Q: What does hybrid DFT (HSE06) give for P42/nmc HfO₂ containing 12.5 cation% Ta and compensating cation vacancies on 3.12% of the cation sites (stress-free, Hf₂₇Ta₄O₆₄ SQS supercell, one configuration) (remark: the same calculation in r2SCAN+rVV10 missed its lab check; the tetragonal cell is distorted, and is tetragonal only on average; linear only in small fields)?
A: The mean strain-clamped static permittivity, electronic plus ionic is 41.1, the smallest eigenvalue of the static ε_r tensor at zero strain change is 21.4, the intermediate principal clamped static permittivity ε^S is 38.6 and the ε_max^S (static, largest principal value) is 63.4.

Q: What does r2SCAN+rVV10 give for 2,4-pentanedione (enol form) adsorbed on the bare (100) surface of TiN (0.86 intact molecules per nm²)?
A: The shortest interfacial C-Ti bond, adsorbate C to substrate Ti is 2.27 Å, the shortest interfacial O-Ti bond, adsorbate O to substrate Ti is 2.00 Å, the largest C-O bond length change, adsorbed minus free molecule is 0.183 Å, the largest C-C bond length change upon adsorption is 0.100 Å and the largest O-H bond length change, adsorbed minus free molecule is -0.047 Å.

Q: What does B3LYP-D4/C-PCM give for hydrolysis of the Si–O bond in the SiO₂ cluster model Si(OH)F₂-OSiH₃ by H2O in aqueous solution (3 additional explicit water molecules, pure water, associative mechanism) (remark: this method missed its lab check)?
A: The ΔG at 25 °C from the lower to the upper of the two points defining the ωB97M-V barrier is 44.6 kJ/mol.

Task: estimate the RPBE//r2SCAN+rVV10 result for the reaction H2O(g) → OH* + H* (dissociative adsorption; OH goes to the Al adatom and H to the N rest atom) at an adatom and the nearest rest atom (bare Al and bare N) on clean AlN(0001̄)-(2×2) surface with Al adatoms (A = 1.00 nm² per surface cell) (remark: r2SCAN+rVV10 missed its lab check on barriers).
Answer: activation energy from the adsorbed state 0.05 eV, transition-state energy relative to the separated reactants -0.96 eV, reverse activation barrier E_a(rev) 2.37 eV and energetic span of the reaction path (largest rise from any state to a later one) 0.05 eV

Task: estimate the HSE06 (relaxed in HSE06) result for an O vacancy in amorphous In-Ga-Zn oxide (In:Ga:Zn = 1:3:2) (168-atom sample no. 2, Fermi level at the conduction band minimum, against ½O2) (remark: a learned potential made the glass; not checked against measurements).
Answer: sum of the lowest formation energy and the long-range migration barrier, charge +2 4.55 eV

Q: What does PBEsol on r2SCAN geometries give for the intrinsic stacking fault on (111) in Ir in Fm-3m (under 3% compressive strain along the plane's normal, counting the work against that constant stress) (remark: not checked against measurements)?
A: The planar fault energy is 387 mJ/m².

Q: What does harmonic transition-state theory on r2SCAN+rVV10//rev-vdW-DF2 give for the conversion of adsorbed IrCl(CO)₃ and adsorbed AlCl₂ into adsorbed Ir(CO)₃ and adsorbed AlCl₃ on Al/Ir-terminated IrAl(110) (remark: the same calculation in rev-vdW-DF2 missed its lab check on barriers; only an estimate, as no saddle converged)?
A: The log10 of the forward rate constant in s⁻¹ at 200 °C, per site at unit coverages is 12.2, the log10 of the forward rate constant in s⁻¹ at 300 °C, per site at unit coverages is 12.4, the log10 of the forward rate constant in s⁻¹ at 400 °C, per site at unit coverages is 12.5 and the log10(k_rev/s⁻¹) at 300 °C, per site at unit coverages is 7.2.

Task: estimate the DFT (r2SCAN) result for Re in bcc Mo at the Σ = 3 symmetric tilt boundary, GB plane (111), rotation axis [11̄0] (most stable site, solute coverage of 1 atom per 0.69 nm²).
Answer: shortest Re-Mo distance from the solute 2.45 Å, Bader charge of the rhenium solute -0.92 e and atomic volume of the Re solute (Voronoi) 15.2 Å^3

Q: What does LDA on r2SCAN+rVV10 geometries give for a free-standing (111) film of 5 cation layers cut from polar orthorhombic (Pca21) Hf0.5Zr0.5O2 (polar axis c, Hf and Zr in alternate planes, with 4 HF taken up on each face per 45 Å² cell) (remark: not checked against measurements; includes the effect of the field from its faces' net charge)?
A: The slab energy in excess of the bulk crystal and free HF at 0 K, divided by the total area of both surfaces is -1.024 J/m², the formation energy relative to monoclinic P21/c bulk and gas-phase HF at 0 K is -246.8 meV per cation and the binding energy per adsorbed HF relative to the pristine film (negative for favorable binding) is -1.851 eV.

Q: What does rev-vdW-DF2 give for a single F dopant replacing a host atom 1.2 Å under the Cu(110) surface (optimized geometry has F off its nominal site)?
A: The vertical offset of F above the highest atoms of the clean substrate is 0.83 Å, the off-center displacement of F is 2.01 Å, the minimum F–Cu interatomic distance is 2.07 Å, the net Bader charge of F is -0.73 e and the Δr_max (host atoms) is 0.23 Å.

Q: What does optB88-vdW//rev-vdW-DF2 give for the reaction 4 Ir(C2H4)2Cp(g) + 7 SiH2Cl2(g) → Ir4Si5(s) + 4 CpH(g) + 2 SiCl2(g) + 8 C2H4(g) + 10 HCl(g) (remark: this method missed its lab check, putting depositions too far uphill)?
A: The electronic energy change of the reaction, ΔE is 4.22 eV, the Gibbs free energy change at 200 °C for gaseous reactants and products each at 1 bar is -5.16 eV, the Gibbs free energy change at 300 °C for gaseous reactants and products each at 1 bar is -7.00 eV and the Gibbs free energy change at 400 °C for gaseous reactants and products each at 1 bar is -8.83 eV.

Task: estimate the scalar-relativistic MP2 result for a single gas-phase pair of neutral Tc and Pd atoms (b = 0 trajectory on the lowest electronic state found, as a function of relative translational energy) (remark: not checked against measurements; less sure, as one determinant describes the pair poorly; far from CCSD(T), as second order isn't enough).
Answer: r_min(E = 3 eV) 1.773 Å

Q: What does DFT (PBEsol) give for a stack of amorphous SiO2 between Ru(0001) electrodes with 1.1 more O per nm² (interface 2) (remark: one small model of the interface; the same calculation in HSE06 failed its lab check)?
A: The electron injection barrier from the gate Fermi level into the oxide conduction band is 2.64 eV.

Task: estimate the RPBE ΔSCF on r2SCAN+rVV10 geometries result for a surface Co atom (bonded to 9 Co, and to Cl of the adsorbate; level with the adsorbate-free surface's top heavy atom; one of 3 alike) beside reacted MoO2Cl2 (split into ClMoO2 (on Co) and Cl (on Co)) on bare Co(0001) (coverage 1.19 per nm²) (remark: its lab check passed, but had no case like this; other products may be lower; about the mean of a spin-split line).
Answer: ΔE_B(Co 2p3/2) relative to the substrate line -0.20 eV

Q: What does scalar-relativistic Hartree-Fock give for a single gas-phase pair of neutral F and Ga atoms (lowest state found, E(AB) − E(A) − E(B)) (remark: not checked against measurements)?
A: The pair interaction energy at an interatomic distance of 0.45 Å is 751.4 eV, the pair interaction energy at an interatomic distance of 0.5 Å is 547.5 eV, the pair interaction energy at an interatomic distance of 0.6 Å is 308.3 eV, the pair interaction energy at an interatomic distance of 0.7 Å is 184.5 eV, the pair interaction energy at an interatomic distance of 0.8 Å is 114.3 eV and the pair interaction energy at an interatomic distance of 0.9 Å is 67.89 eV.

Task: estimate the RPBE//rev-vdW-DF2 result for the reaction SiH3N(CH3)2* → SiH2N(CH3)2* + H* on Si-terminated NiSi2(111).
Answer: E_a,app (from the gas-phase reactant) 0.48 eV

Task: estimate the LAK on r2SCAN geometries result for an O atom (bonded to 1 In and 3 Zn; 2.78 Å from the defect) at interstitial H (charge -1; as H on metal; nearest metals Zn at 1.7 Å, Zn at 1.7 Å, Zn at 2.7 Å, In at 2.9 Å and Zn at 3.0 Å) in amorphous phase of In-Ga-Zn-O with 1:1:2 cation stoichiometry (remark: such values missed their lab check; a learned potential made the glass; usually not the lowest form at this charge).
Answer: C_Q (e²qQ/h) of ¹⁷O -2.83 MHz

Q: What does transition-state theory on HSE06-D3(BJ)//r2SCAN+rVV10 give for the reaction C3H9OSi* + H* → C3H10OSi at a full inhibitor layer of (dimethylamino)trimethylsilane (bound by SiMe3(NMe2) + H* → SiC3H9* + C2H7N; 2.5 per nm²) on amorphous Si₂N₂O (1.7 NH₂/nm², 3.4 OH/nm², 3.4 NH/nm²) (A = 1.18 nm² per cell) (remark: r2SCAN+rVV10 missed its lab check on layers' densities and losses; an upper limit; from a constrained structure, not a true saddle; its edge-sharing tetrahedra may be unusually reactive; one patch of a glass that a learned potential made; the slab has a lower form; with estimated vibrations)?
A: The Arrhenius activation energy of the forward reaction at 250 °C is 3.79 eV and the log10 k_fwd (k_fwd in s⁻¹) at 250 °C is -23.1.

Q: What does DFT (r2SCAN) give for an O atom (bonded to 1 In, 1 Ga and 1 Zn; 2.62 Å from the defect) at an O vacancy (charge +2; the missing O was bonded to 3 In; nearest metals In at 2.3 Å, In at 2.6 Å, In at 2.7 Å, Ga at 2.8 Å and Ga at 3.1 Å) in melt-quenched amorphous InGaZnO₄ (quench rate 3 K/ps) (remark: not checked against measurements; a learned potential made the glass; without the cell's charged background, about 0.2 eV higher per unit of positive charge; with the core hole its sign may differ)?
A: The initial-state chemical shift of the O 1s binding energy from its mean in the defect-free film is 0.21 eV and the initial-state ΔBE(O 1s) vs. the same atom without the defect is 0.27 eV.

Task: estimate the HSE06 on r2SCAN+rVV10 geometries result for AbA/BcB/CaC/AbA/BcB/CaC/AbA-stacked 7-layer MoS₂ (atomic planes listed from the bottom, A/B/C for anions and a/b/c for cations) (remark: not checked against measurements).
Answer: CBM weight on layer 4 from the bottom 0.00 %, CBM weight on layer 5 from the bottom 0.00 %, CBM weight on layer 6 from the bottom 0.00 % and CBM weight on layer 7 from the bottom 0.00 %

Task: estimate the scalar-relativistic ωB97M-V result for a single gas-phase pair of neutral O and Ga atoms (lowest state found, E(AB) − E(A) − E(B)) (remark: not checked against measurements).
Answer: pair interaction energy at an interatomic distance of 1.5 Å -3.314 eV

Q: What does B3LYP-D4/C-PCM with no outer waters give for the neutral complex [TeCl₃(OH)(H₂O)] in water (spin singlet, distorted square-pyramidal coordination)?
A: The highest harmonic vibrational frequency is 3796 cm-1.

Q: What does ωB97M-V/SMD//B3LYP-D4 give for the aqueous cleavage of the Ga-O bond of Ga(OH)2(H2O)-OZn(OH)(H2O)2 (a cluster model of an oxide of In, Ga, Zn or Sn, such as IGZO or ITO) by oxalic acid (3 added explicit waters, c(etchant) = 1 mol/L, via initial addition of the new group to the metal) (remark: this method missed its lab check; no saddle was found, so a constrained structure stands in for it; includes the metal's uptake of water; the metal may hold too few waters; forms with a further bridge, which can be much lower, were left out)?
A: The ΔG of TS2 vs. separated reactants (Ga–O formation, 25 °C) is -34.8 kJ/mol and the G_rel of the 4th TS (Ga–O bond-breaking step, 25 °C, separated reactants as reference) is -25.3 kJ/mol.

Q: What does DFT (r2SCAN) give for Ba-doped polar orthorhombic ZrO₂ (Pca2₁) with Ba on 6.25% of cation sites and charge-compensating vacancies on 3.12% of O sites (Zr₃₀Ba₂O₆₂ SQS (one configuration), (001) film, in-plane strain 0% biaxial, single domain, long axis labelled 1, polarization axis labelled 3 with its sense taken from the fluorite parent) (remark: not checked against measurements)?
A: The effective piezoelectric coefficient d33,f of a clamped film along the film normal is -4.94 pm/V.

Task: estimate the r2SCAN+rVV10 result for tetragonal (P42/nmc) Hf0.5Zr0.5O2 with Er on 6.25% of the cation sites and compensating vacancies on 1.56% of the O sites (stress-free, one quasi-random Hf15Zr15Er2O63 cell) (remark: this method missed its lab check).
Answer: mean strain-clamped static permittivity, electronic plus ionic 46.4, smallest eigenvalue of the static ε_r tensor at zero strain change 20.4, intermediate principal clamped static permittivity ε^S 53.9 and ε_max^S (static, largest principal value) 64.7

Task: estimate the LAK on r2SCAN geometries result for an O atom (bonded to 3 In; 3.54 Å from the defect) at an O vacancy (charge 0; the missing O was bonded to 3 In and 1 Ga; nearest metals Ga at 1.6 Å, In at 1.9 Å, In at 2.4 Å, In at 2.5 Å and In at 3.7 Å) in amorphous In-Ga mixed oxide with a molar In-to-Ga ratio of 3:1 (remark: such values missed their lab check; a learned potential made the glass).
Answer: C_Q (e²qQ/h) of ¹⁷O 5.28 MHz

Task: estimate the DFT (r2SCAN) result for a substitutional beryllium atom (Be_{Ge}) in diamond-cubic Ge (experimental lattice constants, q = -2).
Answer: mean Bader charge on 4 Ge atoms at 2.2 Å from the defect centre -0.34 e, mean Bader charge on 9 Ge atoms at 3.9 Å from the defect centre -0.02 e and mean Bader charge on 3 Ge atoms at 4.0 Å from the defect centre -0.02 e

Q: What does ωB97X-D3(BJ) give for gaseous Ir(allyl) (name: (allyl)iridium)?
A: The Hirshfeld charge of the iridium atom is 0.10 e and the stockholder (Hirshfeld) charge of the coordinated allyl is -0.10 e.

Task: estimate the rev-vdW-DF2//r2SCAN+rVV10 result for the reaction F* + H* → HF(g) (recombinative desorption) at neighbouring atoms of two dimers in one row (Ge-F and Ge-H) on Si(001)-(2×1) with no spectator adsorbates around the reaction site (A = 2.36 nm² per surface cell) (remark: r2SCAN+rVV10 missed its lab check on barriers; a state with two lone dangling bonds may have a lower, spin-polarized form).
Answer: forward reaction barrier, E_a,fwd 1.19 eV and E_b,rev referenced to the adsorbed products 0.43 eV

Q: What does CCSD(T)//ωB97X-D3(BJ) give for the gas-phase DEA channel RhH(PF₃) + e⁻ → RhH⁻ + PF₃ (remark: not checked against measurements; spin-contaminated)?
A: The thermodynamic threshold energy at 0 K is 1.30 eV.

Q: What does HSE06//r2SCAN+rVV10 give for the reaction N(surface) + 3 HF(g) → 3 F(surface) + NH3(g) on (101̄0)-oriented β-phase Si₃N₄ with 3 F in place of each of 1.5 N atoms per nm² of its originally bare surface (surface area of 1.32 nm² per cell) (remark: not checked against measurements; a rebuilt layer, which a real surface needn't reach)?
A: The mean differential reaction energy over the range from zero to this coverage is -7.54 eV and the incremental reaction energy, averaged from 0.8 per nm² up to this coverage is -6.34 eV.

Q: What does PBE0-D3(BJ)/SMD//B3LYP-D4 give for the aqueous oxidation of the Ge-Si bond of GeH-Si at a corner of a ten-atom cage cut from silicon and capped with H, as on a (111) face, with Si elsewhere (a cluster model of SiGe) by H2O2 (3 further explicit waters, etchant at 1 mol/L, multistep oxidation) (remark: this method missed its lab check; ωB97M-V's barriers for Ge and SiGe are far above those from measured etch rates)?
A: The Δ‡G at 25 °C (greatest increase from the reactants or any preceding local minimum) is 108.7 kJ/mol and the decadic logarithm of the Eyring–Polanyi rate per bond in s⁻¹ at 25 °C with etchant at 1 mol dm⁻³ is -6.3.